Calculated properties

Ge3 Rh1 Y3 (P-1, #2), neutral antisite Ge on the Rh sublattice, 28-atom cell, from the pure elements
functional: r2SCAN+rVV10+SOC
remark: doubtful: it includes the strain energy of another functional's geometry
defect formation energy: 1.54 eV

C2 P1 Se1 Ti4 (P-6m2, #187), neutral antisite P on the Se sublattice, 32-atom cell, from the pure elements
functional: r2SCAN
defect formation energy: 0.41 eV

ZrBr2I2 (P-1), neutral Zr vacancy, 30-atom cell, from the pure elements
functional: HSE06+D3(BJ)
remark: doubtful: it includes the strain energy of another functional's geometry
defect formation energy: 7.96 eV

La2 Ru2 Zn1 (C2/m, #12), neutral Zn self-interstitial, 30-atom cell, from the pure elements
functional: PET-MAD-S 1.6 (machine-learned potential)
defect formation energy: 0.94 eV

Cl1 Cu1 In2 Se3 (P1, #1), neutral vacant In site (site 2 of 2), 35-atom cell, from the pure elements
functional: PBEsol
defect formation energy: 2.23 eV

Sc3In5 (Cmmm), neutral In vacancy (site 2 of 3), 32-atom cell, In-rich
functional: vdW-DF3-opt2
remark: doubtful: it includes the strain energy of another functional's geometry
defect formation energy: 1.57 eV

Sc3Rh2PdGa3 (P31m), neutral Sc-on-Ga antisite, 27-atom cell, from the pure elements
functional: PET-OMat-S (machine-learned potential)
defect formation energy: 0.43 eV

Al12 Sr1 (I4/mmm, #139), neutral vacant Sr site, 52-atom cell, Al-rich
functional: r2SCAN
defect formation energy: 1.80 eV

ordered LiIn0.5Ga0.5Te2 (I-4, #82), neutral antisite Ga on the Li sublattice (site 2 of 2), 40-atom cell, from the pure elements
functional: PBEsol
defect formation energy: 2.40 eV

Ag1 Pd8 Zn2 (C2/m, #12), neutral vacant Pd site (site 2 of 4), 33-atom cell, from the pure elements
functional: r2SCAN+SOC
remark: doubtful: it includes the strain energy of another functional's geometry
defect formation energy: 1.13 eV

ordered Sc0.5Al0.5N (P2/m, #10), neutral vacant N site (site 3 of 4), 32-atom cell, from the pure elements
functional: r2SCAN+rVV10
defect formation energy: 4.30 eV

Ca5 Sb1 Zn2 (Fmmm, #69), neutral vacant Sb site, 32-atom cell, from the pure elements
functional: r2SCAN
defect formation energy: 3.30 eV